First-principles data

crystal, functional, remark, threshold shift [V], added thickness [Å], energy per cation from its crystalline oxide [eV]
a-SiO2/a-HfO2 interface with Ba–Sm oxide interlayer (cation ratio 50:50), r²SCAN, a learned potential made the glass, -0.928, 2.99, -0.857
a-SiO2/a-HfO2 interface with Al–P oxide interlayer (cation ratio 50:50), r²SCAN, a learned potential made the glass, -0.025, 2.97, -0.285